Computed values

With DFT (PBEsol), we obtain for a (110) slab of tetragonal Zr$_3$Hf$_2$N$_5$ (space group I4/mmm) (9.1 Å thick film) a work function of 2.2 eV.
With r2SCAN+rVV10, we obtain for a (110) slab of tetragonal W$_4$Ti (space group I4/m) (19.9 Å thick film) a work function of 4.2 eV.
Calculations on a (11$\bar{2}$0) slab of hexagonal PdBaP (space group P$\bar{6}$m2) (10.4 Å thick film) with hybrid DFT (HSE06) yield a work function of 3.1 eV.
Calculations on a (11$\bar{2}$0) slab of trigonal In$_2$AuNi (space group P$\bar{3}$m1) (8.3 Å thick film) with MS0 yield a work function of 4.3 eV.